First-principles data

At the r2SCAN-D4//ωB97X-D3(BJ) level, the gas-phase dissociative ionization e⁻ + TiCl2(NEt2) → TiCl2 + NEt2⁺ (rearranged) + 2 e⁻ (remark: not checked against measurements) shows a thermodynamic threshold energy at 0 K of 8.71 eV.
According to transition-state theory on rev-vdW-DF2 on r2SCAN+rVV10 geometries, one H2 molecule in a-Al2SiO5 (remark: not checked against measurements; a learned potential made the glass; uncertain by an order of magnitude or more; a real film may be far more permeable) has a log10 permeability in mol/(m s Pa) at 25 °C (dilute-gas limit, median of 5 cells) of -36.4, a log10 permeability in mol/(m s Pa) at 200 °C (dilute-gas limit, median of 5 cells) of -27.8, a log10 permeability in mol/(m s Pa) at 400 °C (dilute-gas limit, median of 5 cells) of -23.5 and a log10 permeability in mol/(m s Pa) at 900 °C (dilute-gas limit, median of 5 cells) of -19.0.